Simulation summary

hybrid DFT (HSE06) predicts that K₂IrCl₄F₂ in C2/m has a theoretical least direct gap of 1.76 eV.

hybrid DFT (HSE06) predicts that KMnInCl$_{4}$ in #11 has a theoretical least direct gap of 4.48 eV.

hybrid DFT (HSE06) predicts that Li$_{4}$CrF$_{6}$ in #14 has a theoretical least direct gap of 4.59 eV.

hybrid DFT (HSE06) gives KAuC$_{2}$ in #123 a theoretical least direct gap of 2.95 eV, a theoretical band gap with spin-orbit coupling of 2.55 eV and a theoretical least direct gap with spin-orbit coupling of 2.81 eV.

hybrid DFT (HSE06) predicts that La$_{7}$PCl$_{12}$ in #148 has a theoretical least direct gap of 0.26 eV, a theoretical band gap with spin-orbit coupling of 0.26 eV and a theoretical least direct gap with spin-orbit coupling of 0.26 eV.

r2SCAN+U predicts that Cu$_{2}$CoFe$_{3}$(PO$_{4}$)$_{6}$ in #146 has a theoretical least direct gap of 0.42 eV.

hybrid DFT (HSE06) predicts that ScVN2 in R-3m has a theoretical least direct gap of 1.44 eV.

hybrid DFT (HSE06) predicts that Sr$_{3}$Ga$_{2}$As$_{4}$ in #15 has a theoretical least direct gap of 1.46 eV and a theoretical band gap with spin-orbit coupling of 1.32 eV.

r2SCAN+rVV10 gives Sc$_{2}$VTe$_{4}$ in #8 a theoretical least direct gap of 0.60 eV and a theoretical band gap with spin-orbit coupling of 0.29 eV.

hybrid DFT (HSE06) predicts that KAgCeF$_{6}$ in #147 has a theoretical least direct gap of 2.32 eV, a theoretical band gap with spin-orbit coupling of 2.06 eV and a theoretical least direct gap with spin-orbit coupling of 2.06 eV.

hybrid DFT (HSE06) predicts that Cu$_{2}$TcBr$_{6}$ in #148 has a theoretical least direct gap of 1.70 eV.

r2SCAN+rVV10 predicts that C32H30Cl4N4O4 in P-1 has a theoretical least direct gap of 4.16 eV.

hybrid DFT (HSE06) gives Li$_{4}$NiTaO$_{6}$ in #5 a theoretical least direct gap of 2.44 eV and a theoretical band gap with spin-orbit coupling of 2.19 eV.

DFT (r2SCAN) gives Na$_{2}$Ga$_{2}$O$_{3}$ in #12 a theoretical least direct gap of 2.94 eV.

hybrid DFT (HSE06) gives La$_{2}$(HPO$_{3}$)$_{3}$·2H$_{2}$O in #2 a theoretical least direct gap of 7.50 eV and a theoretical band gap with spin-orbit coupling of 7.41 eV.

hybrid DFT (HSE06) gives Cs$_{2}$MnV$_{2}$O$_{6}$Cl$_{2}$ in #35 a theoretical least direct gap of 3.23 eV.

r2SCAN+rVV10 predicts that RbS$_{2}$ in #122 has a theoretical least direct gap of 2.19 eV.

hybrid DFT (HSE06) gives Tl$_{2}$PbBe$_{2}$F$_{8}$ in #166 a theoretical least direct gap of 5.90 eV, a theoretical band gap with spin-orbit coupling of 5.35 eV and a theoretical least direct gap with spin-orbit coupling of 5.56 eV.

hybrid DFT (HSE06) gives CuCrV$_{4}$O$_{12}$ in #5 a theoretical least direct gap of 1.50 eV.

r2SCAN+rVV10 gives Rb$_{2}$CaCe$_{2}$Se$_{6}$ in #12 a theoretical least direct gap of 1.26 eV.

hybrid DFT (HSE06) gives Ca$_{3}$Fe$_{2}$Si$_{4}$O$_{14}$ in #15 a theoretical least direct gap of 3.30 eV.

hybrid DFT (HSE06) predicts that RaPb$_{4}$Se$_{5}$ in #71 has a theoretical least direct gap of 1.55 eV, a theoretical band gap with spin-orbit coupling of 0.80 eV and a theoretical least direct gap with spin-orbit coupling of 0.83 eV.

hybrid DFT (HSE06) gives KCaScBr6 in P-31c a theoretical least direct gap of 4.84 eV, a theoretical band gap with spin-orbit coupling of 4.71 eV and a theoretical least direct gap with spin-orbit coupling of 4.73 eV.

r2SCAN+rVV10 gives C7H6Cl3NO in P212121 a theoretical least direct gap of 2.93 eV.